Simulation summary

| crystal | case | method | remark | result |
|---|---|---|---|---|
| adsorbed AlH₃Cl on Al/Co-terminated CoAl(110) | - | rev-vdW-DF2 | this method missed its lab check | formation energy, ΔE_form, using solid Al, HCl gas and H₂ gas as references -3.61 eV |
| COH adsorbed on Co/Si-terminated CoSi(100) | - | rev-vdW-DF2 | this method missed its lab check | formation energy taking CH₄(g), H₂O(g) and H₂(g) as reference states 2.15 eV |
| adsorbed HCOO on Mo(111) | - | r²SCAN+rVV10//rev-vdW-DF2 | the same calculation in rev-vdW-DF2 missed its lab check | formation energy taking H₂O(g), CH₄(g) and H₂(g) as reference states -0.23 eV |
| oxygen vacancy near the a-SiO₂/a-InGaZnO₄ interface | mixed Ga/In/Zn coordination (1/1/2), 3.3 Å inside a-InGaZnO₄ from interface 1, EF at the top of the a-InGaZnO₄ valence band, μ set by molecular O₂ | HSE06 hybrid DFT | one site in one model; includes a wider rearrangement of the stack; not converged with the cell's size; a lower structure may be missing; not checked against measurements | formation energy, charge state +2 -2.33 eV |
| CH3C(O)CCCH2 adsorbed on Ru/Si-terminated CsCl-type RuSi(110) | - | r²SCAN+rVV10//rev-vdW-DF2 | the same calculation in rev-vdW-DF2 missed its lab check | formation energy taking CH₄(g), H₂O(g) and H₂(g) as reference states 6.14 eV |
| Zr(cyclo[C(CH2)CHCHCHCH]) adsorbed on Si-terminated ZrSi2(021) (axes c < a < b) | - | optB88-vdW//rev-vdW-DF2 | the same calculation in rev-vdW-DF2 missed its lab check | formation energy, ΔE_form, using solid Zr, CH₄ gas and H₂ gas as references 3.59 eV |
| SiF₃ on Si-terminated NbSi₂(10-12) | - | RPBE//rev-vdW-DF2 | the same calculation in rev-vdW-DF2 missed its lab check | formation energy taking HF(g), SiH₄(g) and H₂(g) as reference states -3.57 eV |
| adsorbed Ru(C₂H₅)(CO) on Ru(10-11) | - | RPBE//rev-vdW-DF2 | the same calculation in rev-vdW-DF2 missed its lab check | energy of formation from Ru(s), CH₄(g), H₂O(g) and H₂(g) 3.27 eV |
| peroxide defect formed by hole self-trapping (charge state +2) in amorphous In-Ga-Zn-O (In:Ga:Zn = 2:3:1) | localized within a few Å of an O site at the valence band maximum, originally coordinated by two Zn (1.90, 1.92 Å) and one In (2.07 Å), Fermi level at the CBM, referenced to the pristine film | HSE06 hybrid DFT | a learned potential made the glass; not checked against measurements, and a related check on crystals missed; one site in one model | formation energy of the defect in the +2 charge state 3.26 eV |
| cyclo[C(CH₂CH₃)CH₂CH₂CHCH]* on Ni-terminated δ-Ni₂Si(100) (b < a < c setting) | - | RPBE//rev-vdW-DF2 | the same calculation in rev-vdW-DF2 missed its lab check | formation energy (reference species: CH₄(g), H₂(g)) 7.20 eV |
| adsorbed OSiO on Rh(111) | - | optB88-vdW//rev-vdW-DF2 | the same calculation in rev-vdW-DF2 missed its lab check | formation energy taking H₂O(g), SiH₄(g) and H₂(g) as reference states -1.39 eV |
| O vacancy near the SiO₂/4H-SiC interface on the polar basal-plane faces | 2.6 Å into the amorphous SiO2 from interface 1, the Si face, (0001), of 4H-SiC against SiO2, at a site bonded to 2 Si, Fermi level at the VBM of 4H-SiC, against O2 molecules | r2SCAN meta-GGA | one site in one model; not converged with the cell's size; not checked against measurements | formation energy, charge state +2 5.06 eV |
| SiF₂I* on Si-terminated t-WSi₂(112) | - | optB88-vdW//rev-vdW-DF2 | the same calculation in rev-vdW-DF2 missed its lab check; some starts fell apart, so it may be short-lived | formation energy relative to HF(g), SiH₄(g), HI(g) and H₂(g) -4.37 eV |
| adsorbed AlCp(CH₃CH(CH₂)CH₃)2 on the Al–Sc-terminated (111) surface of Al₃Sc | - | RPBE//rev-vdW-DF2 | the same calculation in rev-vdW-DF2 missed its lab check | energy of formation from gaseous Al(CH₃CH(CH₂)CH₃)2Cp 0.41 eV; formation energy, ΔE_form, using solid Al, CH₄ gas and H₂ gas as references 13.27 eV |
| peroxide-type STH defect (q = +2) in a-Ga₂O₃ | on atoms within a few Å of an O site at the VBM, initial O–Ga bond lengths 1.84, 1.92 and 2.11 Å, EF at the CBM, relative to the pristine film | r2SCAN meta-GGA | a learned potential made the glass; not checked against measurements, and a related check on crystals missed; one site in one model | formation energy of the defect in the +2 charge state 4.23 eV |
| oxygen vacancy near the a-La₂O₃/a-HfO₂ interface | 3.5 Å into the amorphous La₂O₃ from interface 2, site bonded to 4 La, EF at the VBM of amorphous La₂O₃, vs. O₂ molecules | HISS | one site in one model; not checked against measurements | formation energy, charge state +1 2.14 eV |
| CCCCC on the Al-terminated (001) surface of θ-phase CuAl₂ | - | RPBE//rev-vdW-DF2 | the same calculation in rev-vdW-DF2 missed its lab check; the surface itself rearranges | formation energy (reference species: CH₄(g), H₂(g)) 9.78 eV |
| adsorbed CH₂C(O)O on Ir(211) | - | r²SCAN+rVV10//rev-vdW-DF2 | the same calculation in rev-vdW-DF2 missed its lab check | formation energy taking CH₄(g), H₂O(g) and H₂(g) as reference states 1.84 eV |
| substitutional Cl on the O site in amorphous Ga-Zn-O (Ga:Zn = 1:1) | in place of an O atom that was bonded to Ga at 1.83 and 1.88 Å and Zn at 1.99 Å, Fermi level at the bottom of the conduction band, with 1/2 Cl₂ and 1/2 O₂ as references | r2SCAN meta-GGA | a learned potential made the glass; not checked against measurements; one site in one model | formation energy of the defect in the -1 charge state 2.83 eV |
| interstitial O in amorphous In-Ga oxide (In:Ga = 1:5) | at a site where it rests at charge 0 as a peroxide ion, with O bonded to Ga at 1.85 Å, Ga at 2.34 Å, and O bonded to Ga at 1.96 Å, In at 2.18 Å, Fermi level at the conduction band minimum, against ½O2 | HSE06 (relaxed in HSE06) | a learned potential made the glass; not checked against measurements, and a related check on crystals missed; one site in one model | formation energy of the defect in the 0 charge state 1.09 eV |
| adsorbed CH₃CH(C)NC(CH₃)N on Co(0001) | - | optB88-vdW//rev-vdW-DF2 | the same calculation in rev-vdW-DF2 missed its lab check | formation energy taking CH₄(g), NH₃(g) and H₂(g) as reference states 4.79 eV |
| F interstitial in an amorphous In-Ga mixed oxide (In:Ga = 1:2 by moles of metal) | fluoride site at q = -1, bond lengths F–Ga 1.92 Å and F–In 2.14 Å, EF at the CBM, referenced to ½F₂ | HSE06 hybrid DFT | a learned potential made the glass; not checked against measurements; one site in one model | formation energy of the defect in the -1 charge state -3.41 eV |
| Ir(Me-amd) adsorbed on Si-terminated IrSi(011) (axes b < a < c) | Me-amd: N,N'-dimethylacetamidinate | r²SCAN+rVV10//rev-vdW-DF2 | the same calculation in rev-vdW-DF2 missed its lab check | energy of formation from Ir(s), CH₄(g), NH₃(g) and H₂(g) 3.67 eV |
| adsorbed CH₃N(C)CH₂CNCH on Ni(111) | - | r²SCAN+rVV10//rev-vdW-DF2 | the same calculation in rev-vdW-DF2 missed its lab check | formation energy taking CH₄(g), NH₃(g) and H₂(g) as reference states 7.35 eV |